r²SCAN gives the (001) surface of HfGe2 in Cmcm (7.5 Å film) a WF of 4.29 eV.
PBEsol predicts that Cr$_{2}$C (10$\bar{1}$0) in P$\bar{3}$m1 (film thickness 4.9 Å) (remark: doubtful) has a WF of 3.78 eV.
LDA gives a sheet of NbMo2S6 in Cm (2 layers) a WF of 6.28 eV.
PBE gives NiFeB$_{2}$ (010) in P2$_{1}$/m (film thickness 4.5 Å) (remark: doubtful) a WF of 5.20 eV.